DFT results

beta-Al2TiO5 (space group Cmcm), Ni-on-Al substitution (NiAl), 1 in 12
functional: r²SCAN+rVV10
substitution energy E_sub: 6.50 eV

BaZrO3 (space group R-3c), (11-20) surface, 8.9 Å film
functional: HISS
electron affinity: 1.70 eV

Pt3Ag(11-20) slab (space group R-3m), 5.5 Å film
functional: r²SCAN+SOC
remark: doubtful: it includes the strain energy of another functional's geometry
specific surface energy: 1.94 J/m^2

Ca2RhPdSn4 (space group Amm2), Cu-on-Rh substitution (CuRh), 1 in 4
functional: DFT (PBEsol)
substitution energy E_sub: 1.16 eV

MgVO3 (space group Cmcm), Mo-on-Mg substitution (Mo_Mg), 16.7% Mo
functional: vdW-DF
theoretical energy gap between occupied and unoccupied states: 0.450 eV

FeSi2 (space group P4/mmm), Zr-on-Fe substitution (ZrFe), 1 in 8
functional: AM05
remark: doubtful: the smearing may have much effect on the result
net spin magnetic moment per cell: 0.000 μ_B
largest atomic spin magnetic moment: 0.001 μ_B

CaMgGa2Al(100) slab (space group I-4m2), 6.4 Å film
functional: DFT (r2SCAN)
vacuum work function: 3.88 eV

Sc2Pb3Ge (space group Pm)
functional: optPBE-vdW
volume per atom: 24.8 A^3/atom

CoPt3(11-20) slab (space group R-3m), 5.4 Å film
functional: HSE12s
vacuum work function: 5.10 eV

ScOsGe (space group P-62m), neutral Os-on-Ge antisite (next to 6 Os and 3 Sc), 27-atom cell
functional: DFT (PBEsol)
electronic DOS in a window of about ±0.4 eV centered on the Fermi energy: 0.451 states/eV per atom

Sn2ZrF8 (space group C2/m), sheet, 2 layers
functional: HISS
theoretical energy band gap: 5.87 eV

InGa2AlSb4 (space group P-4m2)
functional: r²SCAN50
theoretical largest gap near EF: 2.761 eV
theoretical energy gap between occupied and unoccupied states: 2.761 eV

Fe2Au4Pd3 (space group C2/m)
functional: r²SCAN+rVV10
ΔEf: -0.07 eV atom⁻¹

Ag, (311) film, about 10 Å thick, with Al for the outermost Ag
functional: hybrid DFT (HSE06)
electronic DOS in a window of about ±0.2 eV centered on the Fermi energy: 0.260 states/eV per atom

LaIn3Bi2(001) slab (space group C2/c), 13.8 Å film
functional: DFT (r2SCAN)
mean nearest-neighbor separation: 3.120 Å
film thickness measured between the outermost atomic centers: 12.08 Å
minimum nearest-neighbour distance: 2.986 Å

Ti2AlC MAX phase (space group P63/mmc), Ir-on-Al substitution (IrAl), 25% Ir
functional: rVV10
electronic DOS in a window of about ±0.4 eV centered on the Fermi energy: 0.505 states/eV per atom

LaAl3S6 (space group R3)
functional: OFR2
remark: doubtful: the cell and its end members may not have kept one structure
energy of mixing ΔE_mix (reference states: La2S3 and Al2S3, both in space group R-3c): 79.13 meV atom⁻¹

MgZrZn2(110) slab (space group P4/mmm), 4.4 Å film
functional: MACE-MPA-0 (machine-learned potential)
specific surface energy: 1.07 J/m^2

InGa2As3(100) slab (space group C2), 6.1 Å film
functional: hybrid DFT (HSE06)
specific surface energy: 0.65 J/m^2

SrCuTeO6 (space group P312), neutral O self-interstitial (O_i), 27-atom cell, from the pure elements
functional: DFT (PBEsol)
remark: doubtful
ΔEf: 0.83 eV

Hf4Se, (100) film, about 8 Å thick, with Sn for the outermost Hf
functional: WC
electronic DOS in a window of about ±0.2 eV centered on the Fermi energy: 0.990 states/eV per atom

MnWO4 (space group Cmcm), neutral O vacancy defect (VO) (3-fold site), 36-atom cell
functional: r²SCAN+rVV10
remark: not the ground state
theoretical largest gap near EF: 1.672 eV
theoretical energy gap between occupied and unoccupied states: 1.672 eV

Ti2WMoC4 (space group C2/m)
functional: DFT (r2SCAN)
ΔEf: -0.57 eV atom⁻¹

In2AlN3 (space group Cm), neutral In vacancy defect (VIn) (site 2 of 4), 36-atom cell
functional: DFT (r2SCAN)
remark: doubtful
largest atomic spin magnetic moment: 0.536 μ_B